Calculated properties

Within r2SCAN+rVV10, an isolated sheet of HfZrSnSe6 (space group R3) (number of layers: 2) is found to have a cleavage energy Ecl of 0.29 J m⁻². Within PBEsol, a (010) film of Cd4ZnS5 (about 10 Å thick ({110} on the underlying cubic axes), with Se for the outermost S) is found to have a calculated band gap Eg of 1.39 eV. Ti2Al (space group P6_3/mmc) was studied in PET-OMat-S (machine-learned potential), where its cell volume per atom equals 16.5 Å3/atom. Within HSE06, Sc13Ag13S2O24 (space group R-3) (middle pair) is found to have a minimum distance between the two sulfur atoms of 4.253 Å. Within r²SCAN, ZrPt6Zn5 (space group C2/m) is found to have a lattice parameter along the a axis of 4.076 Å, a length of lattice vector b of 12.12 Å and a cell length c of 7.226 Å. The (110) surface of MgAu2Bi (space group P4/mmm) (12.1 Å film) was studied in HSE06 (remark: doubtful), where its DOS within ~0.2 eV of EF equals 0.257 states/eV per atom. Within r²SCAN, the point defect Sc_Zn^{0} in ScPt2Zn3 (space group P6/mmm) (36-atom cell, μi = μi(pure element)) is found to have a formation energy E_f of -0.29 eV. Within r²SCAN, the point defect Sb_Al in WAlO4 (space group C2/m) (1-in-8 replacement) is found to have a lattice parameter along the a axis of 9.239 Å, a length of lattice vector b of 5.764 Å, a cell length c of 4.614 Å, a mean dopant–neighbour distance over the 6 closest atoms of 2.147 Å and a change in average atomic volume of 3.334 %.